At the r2SCAN level, Sr2CdIrO6 (C2/m) shows a ΔHf of -1.92 eV atom⁻¹.

At the r2SCAN level, V4Ga2C (Fd-3m, no. 227) shows a ΔHf of -0.36 eV atom⁻¹.

According to r2SCAN, Ru2AuGa3 (P4/mmm, no. 123) has a ΔHf of -0.27 eV atom⁻¹.

According to r2SCAN, Mg8Pd2Au (C2/m, no. 12) has a ΔHf of -0.43 eV atom⁻¹.